DFT results

Within DFT-PBEsol, ordered Rb0.5Li0.5Cl in P4/nmm (+1.6% uniaxial strain along [001]) is found to have an energy relative to the unstrained cell of 0.606 meV/atom and a uniaxial stress, positive in tension of 0.569 GPa.
HfZr5Ga3N3 in Cm was studied in DFT-r2SCAN, where its lattice constant a equals 5.612 Å, its lattice constant b equals 9.720 Å, its lattice constant c equals 7.295 Å, its density equals 7.649 g/cm³, its mean distance to the nearest neighbour equals 2.413 Å and its β of the conventional cell equals 104.9 °.